Simulation summary

formula  system  method  electron affinity (EA) [eV]
Sn2NBr  two-dimensional crystal  HSE06@PBE  4.59